crystal	symmetry	case	lab value	method	remark	bulk modulus [GPa]
Mg2HfTiIr2Zn2	P-4m2	-	-	HSE06 hybrid DFT	-	145
triclinic RbSeO4F	P-1	-	-	SevenNet-l3i5 (machine-learned potential)	-	10
rhombohedral Ag4Pt	R-3m	-	-	r2SCAN meta-GGA	-	131
orthorhombic YZnGa	Imm2	-	-	PET-OMAD-S (machine-learned potential)	-	75
SrCu	P63/mmc	-	-	DFT (PBEsol)	-	26
NbMn4Co	F-43m	-	-	PET-OMat-S (machine-learned potential)	-	219
orthorhombic ZrGe3	Cmcm	-	-	DFT (PBEsol)	-	110
SrMgS2	Pmmn	-	-	MACE-MPA-0 (machine-learned potential)	-	52
hexagonal diamond Si	P63/mmc	-	Si (diamond, Fd-3m): bulk modulus 99 GPa	r2SCAN meta-GGA	-	97
trigonal HgZn2SeTe2	P3m1	-	-	PET-OMat-S (machine-learned potential)	-	41
orthorhombic Zr2TiCo3Cu6	Cmmm	-	-	EAM (force field)	doubtful: it relaxed to a cell whose proportions differ from the given one's by over 8%	125
triclinic NaAuI6	P-1	-	-	DFT (PBEsol)	-	8
orthorhombic In3GaAs3Sb	Amm2	-	-	HSE06 hybrid DFT	-	57
rhombohedral Sc2Y2GaN5	R-3m	in the Sc2In2GaN5 lattice	-	DFT (PBEsol)	-	244
tetragonal Ir8Fe	I4/mmm	-	-	r2SCAN meta-GGA	-	342
tetragonal RuCuCo2Al4	I4/mmm	-	-	HSE06 hybrid DFT	-	187
tetragonal In4P3Bi	I-42m	-	-	r2SCAN meta-GGA	-	58
trigonal Fr3HCl2	P-3m1	-	-	r2SCAN meta-GGA	-	11
rhombohedral IrAsF6	R-3	-	-	DFT (PBEsol)	-	30
monoclinic Se2F	C2/m	-	-	rev-vdW-DF2	doubtful: the smearing may have much effect on the result	27
orthorhombic Co3AgCu4	Pmm2	-	-	SevenNet-l3i5 (machine-learned potential)	-	163
orthorhombic ScPt2Ga	Cmcm	-	-	DFT (PBEsol)	-	164
rhombohedral CdSn4Se5	R-3m	-	-	PET-OMat-S (machine-learned potential)	-	49
monoclinic MnAu6Cd	C2/m	-	-	MACE-MPA-0 (machine-learned potential)	-	117